According to PBEsol, Zr on Mg's site in MgO [Fm-3m] (charge +1, 1 unpaired electron) has a Zr–O interatomic distance (2 closest O neighbours) of 2.10 angstrom and a Zr–O distance (3rd to 6th nearest O atoms) of 2.18 angstrom.